First-principles data

Ba1 Ca2 O5 Rh1 (Immm) | r²SCAN, with PBEsol+U's ε∞ | highest phonon frequency at Γ with the non-analytical term correction: 767 cm⁻¹ | birefringence in the static limit: 3.10
C4 Mn3 Na1 O12 (P-1) | r²SCAN+U | shear modulus of elasticity: 43 GPa | E: 112 GPa
Y5Bi4Se (I4/m) | r²SCAN+rVV10, from the optical spectrum | conduction-electron plasma energy: 3.10 eV
Au1 Bi2 Ni1 (P-3m1) | Ziman's formula (on r²SCAN's electron-phonon coupling, with PBEsol's spin-orbit correction) | temperature coefficient of the phonon-limited resistivity at 300 K (r2SCAN, with any spin-orbit correction): 0.342 % per K
Hf1 P1 S1 (Immm) | HSE06 | mass density: 7.61 g/cc | formation energy with respect to competing phases: -10 meV atom⁻¹
La3IrSn (Pnma), (100) surface | r2SCAN | surface energy per unit area: 0.8 J/m²
TlDy3Te2 (Immm), temperature: 300 | HSE06 (remark: without scattering by electrons; metallic, and in good metals electrons carry most of the heat; the lattice part leaves out scattering by electrons, so may be too high) | largest principal value of the lattice thermal conductivity tensor at 300 K (HSE06, phonon BTE): 14.22 W/mK | average isotopically pure lattice thermal conductivity at 300 K (BTE, HSE06): 9.72 W/mK | lattice contribution to the a-axis thermal conductivity at 300 K (HSE06 + BTE): 7.51 W/mK | HSE06 phonon thermal conductivity in the b direction at 300 K from Boltzmann transport theory: 14.22 W/mK | BTE-predicted c-direction phonon thermal conductivity κph at 300 K in HSE06: 7.10 W/mK
H1 Si1 Y1 (Cmcm) | r2SCAN | Λ50 at 300 K (phonon BTE, r2SCAN): 47.9 nm | proportion of heat-carrying phonon scattering due to four-phonon interactions in an r2SCAN BTE calculation at 300 K: 5.3 %
CaGa12O19 (P63mc) | r2SCAN | formation energy per atom: -2.2 eV per atom
Na1 O2 Tl1 (R-3m) | G0W0 with the Wannier-Mott model (from r²SCAN) (remark: estimated for the indirect exciton, with the direct one at 1.94 eV, and with the binding by the Wannier-Mott model) | calculated G0W0+BSE optical gap: 1.83 eV
Br6 Gd1 Rb3 (C2) | Meep, on r²SCAN with the gap of HSE06 | wire-grid PER at 193 nm: 0.1 dB | optical transmission through the wire-grid polarizer (WGP) at 193 nm: 95 %
Ni2 Sc2 Zn1 (Immm) | r²SCAN with the coupling to phonons | Sommerfeld coefficient γ (r2SCAN, SOC-corrected where applicable): 9.26 mJ/(mol K²)
Sn3Te4 (Cmmm), temperature: 300 | Boltzmann equation in r²SCAN (remark: without scattering by electrons; metallic, and in good metals electrons carry most of the heat; the lattice part leaves out scattering by electrons, so may be too high) | Tr(κL)/3 (r2SCAN, T = 300 K): 1.11 W/mK | 300 K lattice thermal conductivity (LTC) in the lowest-κ direction from r2SCAN Boltzmann transport calculations: 0.90 W/mK | r2SCAN Boltzmann-transport lattice thermal conductivity anisotropy (highest/lowest direction) at 300 K: 1.52
Pb(SeH)I (P63mc) | an optimally tuned hybrid (PBE-based, with a spin-orbit correction) | excess of the minimum direct energy gap over Eg as predicted by the optimally tuned hybrid: 0.86 eV
Li1 Pb4 Pt1 (I4/mcm) | r2SCAN | formation energy per atom: -0.2 eV per atom
Co2 Fe8 Ge1 (C2/m) | r2SCAN | mass density: 8.26 g/cc | formation energy with respect to competing phases: 21 meV atom⁻¹ | atomization energy per atom: 4.70 eV per atom | density of states at the Fermi level: 0.54 per eV per atom
CaSbO2Cl (Cmcm) | r²SCAN+rVV10 | mass density: 4.52 g/cc | formation energy with respect to competing phases: -43 meV atom⁻¹ | atomization energy per atom: 4.75 eV per atom
ZnAlSbTe (R3m) | G₀W₀@r²SCAN (with r²SCAN's spin-orbit coupling added) | calculated direct QP gap (G₀W₀+SOC): 2.06 eV | smallest vertical gap minus band gap by single-shot GW including spin-orbit effects: 0.00 eV
ordered Mg0.2Zn0.8Te (I-4) | r²SCAN+rVV10 with independent particles and G0W0's gap, at 589 nm | refractive-index anisotropy Δn at 589 nm (when below the direct energy gap): 0.000 | refractive index at 589 nm (for photon energies below the direct gap): 2.75
(010)-oriented Pm2 Se5 surface (Cmcm) | r²SCAN+rVV10 | surface energy per unit area: 0.2 J/m²
C2 Nb1 Sc1 (R-3m) | r2SCAN | bulk modulus B: 235 GPa
Hf3 N4 Y1 (P6_3/mmc) | r²SCAN, with independent particles | k_film(365 nm): 0.70 | n (film, λ = 365 nm): 1.62
Bi1 O6 Ru2 (P-31m) | r2SCAN | formation energy per atom: -1.2 eV per atom
(0001)-oriented Ba3 Nb2 O8 surface (R-3) | r2SCAN | surface energy per unit area: 0.6 J/m²
C1 Te1 Y2 (P6_3/mmc) | r2SCAN | volume: 22 Å³/atom
CaBe2As2 (P-3m1) | r2SCAN | BTE-calculated LTC along the a axis at 300 K using r2SCAN: 30.90 W/mK | lattice thermal conductivity along the b axis at 300 K (BTE, r2SCAN): 30.90 W/mK | κL along c at 300 K (r2SCAN-BTE): 15.62 W/mK | Λ50 at 300 K (phonon BTE, r2SCAN): 51.0 nm | direction-averaged phonon thermal conductivity of the isotopically pure crystal at 300 K from the Boltzmann transport equation with r2SCAN: 26.18 W/mK | proportion of heat-carrying phonon scattering due to four-phonon interactions in an r2SCAN BTE calculation at 300 K: 12.4 %
Os2 Sn3 (Pbcn) | r2SCAN | formation energy per atom: 0.2 eV per atom
(111)-oriented B2 Mn1 Ti2 surface (P4/mbm), without spin polarization | r2SCAN | surface energy per unit area: 3.5 J/m²
Tl2MgSnTe4 (I-42m), gap: HSE06, wavelength: 589, thickness: 500 | r²SCAN with spin-orbit coupling, by independent particles and with the shift to HSE06's gap, at long wavelengths | independent-particle refractive index with SOC in the long-wavelength limit: 3.35 | long-wavelength birefringence in the independent-particle approximation with spin-orbit coupling: 0.074
LaP2 (lanthanum diphosphide) (Cc) | r2SCAN | BTE-calculated LTC along the a axis at 300 K using r2SCAN: 3.02 W/mK | lattice thermal conductivity along the b axis at 300 K (BTE, r2SCAN): 2.66 W/mK | κL along c at 300 K (r2SCAN-BTE): 3.11 W/mK | Λ50 at 300 K (phonon BTE, r2SCAN): 74.3 nm | direction-averaged phonon thermal conductivity of the isotopically pure crystal at 300 K from the Boltzmann transport equation with r2SCAN: 2.96 W/mK | proportion of heat-carrying phonon scattering due to four-phonon interactions in an r2SCAN BTE calculation at 300 K: 2.7 %
La4CoNi (P21/m) | r2SCAN | total magnetic moment per atom: 0.0 μB/atom
Tl2Se3 (dithallium triselenide) (C2/c) | optB86b-vdW | volume: 28 Å³/atom